First-principles data

LAK on r2SCAN geometries run on amorphous-phase InGaZnO4, O atom (bonded to 2 In, 1 Ga and 1 Zn; 3.19 Å from the defect) at an O vacancy holding one H (charge -1; as H on metal; the missing O was bonded to 3 In and 1 Zn; nearest metals Zn at 1.5 Å, Zn at 1.7 Å, Zn at 1.8 Å, Zn at 2.4 Å and Zn at 3.2 Å) (remark: such values missed their lab check; a learned potential made the glass; metals trap two of the electrons, and in HSE06 such forms are almost never as stable as charge +1; includes a lasting rearrangement of the glass) finished: oxygen-17 quadrupolar coupling C_Q = -2.79 MHz
HSE06 on r2SCAN geometries run on amorphous InGaZnO_x (In/Ga/Zn molar ratio 4/1/1), O atom (bonded to 3 In; 2.56 Å from the defect) at interstitial H (charge +1; as a hydroxyl; nearest metals In at 2.6 Å, Zn at 2.6 Å, In at 2.7 Å, In at 2.8 Å and Ga at 3.2 Å) (remark: such values missed their lab check; a learned potential made the glass; the sign means little, as η is near 1) finished: oxygen-17 quadrupolar coupling C_Q = 5.87 MHz
LAK on r2SCAN geometries run on amorphous InGaZnO_x (In/Ga/Zn molar ratio 10/1/1), O atom (bonded to 3 In and 1 Zn; 3.12 Å from the defect) at an O vacancy holding two H (charge 0; as two H on metals; the missing O was bonded to 2 In, 1 Ga and 1 Zn; nearest metals Ga at 2.2 Å, Zn at 2.2 Å, In at 2.2 Å, In at 2.3 Å and In at 3.6 Å) (remark: such values missed their lab check; a learned potential made the glass) finished: oxygen-17 quadrupolar coupling C_Q = -1.18 MHz
DFT-r2SCAN run on amorphous In-Zn oxide (In:Zn = 1:5), O atom (bonded to 1 In and 3 Zn; 3.85 Å from the defect) at an O vacancy holding one H (charge +1; as H on metal; the missing O was bonded to 4 Zn; nearest metals Zn at 1.8 Å, Zn at 1.8 Å, Zn at 2.4 Å, Zn at 2.9 Å and Zn at 3.1 Å) (remark: such values missed their lab check; a learned potential made the glass) finished: oxygen-17 quadrupolar coupling C_Q = 1.93 MHz, asymmetry parameter η of the electric field gradient tensor = 0.36